{"compound": "Mg9CdAu6", "space_group": "P1", "system": "middle pair", "method": "OFR2", "remark": "doubtful: it includes the strain energy of another functional's geometry", "energy of the pair relative to the two isolated defects [eV]": 0.088}
{"compound": "In15Ga9Te12As2Se10", "space_group": "Cm", "system": "far pair", "method": "MACE-MPA-0 (machine-learned potential)", "remark": "doubtful: it includes the strain energy of another functional's geometry", "energy of the pair relative to the two isolated defects [eV]": 0.025}
{"compound": "monoclinic Mg₂Pb₄Se₅I", "space_group": "P2/m, monoclinic", "system": "close pair", "method": "r²SCAN", "remark": "doubtful: the cells may differ in a second way, such as a distortion that only some of them made, so their differences needn't come from the stated change", "energy of the pair relative to the two isolated defects [eV]": -0.221}
{"compound": "monoclinic Mg₂Cd₄Zn₂PTe₇", "space_group": "Cm, monoclinic", "system": "far pair", "method": "r²SCAN", "remark": "doubtful: the reference from which the result counts may be unsound", "energy of the pair relative to the two isolated defects [eV]": 0.020}
{"compound": "orthorhombic Hf₄Zn₅GaAl₆", "space_group": "Fmmm, orthorhombic", "system": "middle pair", "method": "optB88-vdW", "remark": "doubtful: it includes the strain energy of another functional's geometry", "energy of the pair relative to the two isolated defects [eV]": 0.011}
{"compound": "triclinic Se₁₈S₈I", "space_group": "P1, triclinic", "system": "close pair", "method": "LC-ωPBE", "remark": "doubtful: it includes the strain energy of another functional's geometry", "energy of the pair relative to the two isolated defects [eV]": -1.571}
{"compound": "monoclinic Hf₇NbRh₂Zn₂", "space_group": "Cm, monoclinic", "system": "close pair", "method": "HISS", "remark": "doubtful: it includes the strain energy of another functional's geometry", "energy of the pair relative to the two isolated defects [eV]": -0.142}
{"compound": "rhombohedral Si₁₅Cl", "space_group": "R-3m, rhombohedral", "system": "close pair", "method": "SevenNet-0 (machine-learned potential)", "remark": "doubtful", "energy of the pair relative to the two isolated defects [eV]": -1.329}
{"compound": "orthorhombic Ta₄CdRh₁₁", "space_group": "Ama2, orthorhombic", "system": "far pair", "method": "PET-OMat-S (machine-learned potential)", "energy of the pair relative to the two isolated defects [eV]": 0.061}
{"compound": "cubic Au₄MgIn₇", "space_group": "Fd-3m, cubic", "system": "far pair", "method": "PBEsol", "remark": "doubtful", "energy of the pair relative to the two isolated defects [eV]": 0.058}
{"compound": "Cd4Zn3SeS6", "space_group": "C2", "system": "far pair", "method": "vdW-DF2", "remark": "doubtful: it includes the strain energy of another functional's geometry", "energy of the pair relative to the two isolated defects [eV]": -0.013}
{"compound": "monoclinic Cd₆Zn₂S₂AsSe₅", "space_group": "Pm, monoclinic", "system": "close pair", "method": "SevenNet-0+D3(BJ) (machine-learned potential)", "energy of the pair relative to the two isolated defects [eV]": 0.052}
{"compound": "orthorhombic Ta₂AlRh₅", "space_group": "Fmm2, orthorhombic", "system": "close pair", "method": "MS-B86bl", "remark": "doubtful: it includes the strain energy of another functional's geometry", "energy of the pair relative to the two isolated defects [eV]": 0.681}
{"compound": "Ag9Cu9Al16In2", "space_group": "Cm", "system": "close pair", "method": "PET-OMat-S (machine-learned potential)", "energy of the pair relative to the two isolated defects [eV]": -0.152}
{"compound": "Al4GaB7P12", "space_group": "P3m1", "system": "middle pair", "method": "PBEsol", "remark": "doubtful: the reference from which the result counts may be unsound", "energy of the pair relative to the two isolated defects [eV]": -0.534}
{"compound": "triclinic Y₃Sc₂AlPN₅", "space_group": "P1, triclinic", "system": "middle pair", "method": "r²SCAN", "remark": "doubtful", "energy of the pair relative to the two isolated defects [eV]": 0.226}